formula, space group, case, theory, distance between the Zn-S neighbours that the load stretches most (at 0% tensile strain) [Å], distance between the Zn-S neighbours that the load stretches most (at 1% tensile strain) [Å], distance between the Zn-S neighbours that the load stretches most (at 2.5% tensile strain) [Å], distance between the Zn-S neighbours that the load stretches most (at 5% tensile strain) [Å], distance between the Zn-S neighbours that the load stretches most (at 7.5% tensile strain) [Å], distance between the Zn-S neighbours that the load stretches most (at 10% tensile strain) [Å]
ZnS, "P6_3mc, #186", "wurtzite structure, in tension along [0001], other stresses relaxed", r2SCAN meta-GGA, 2.338, 2.350, 2.366, 2.401, 2.446, 2.501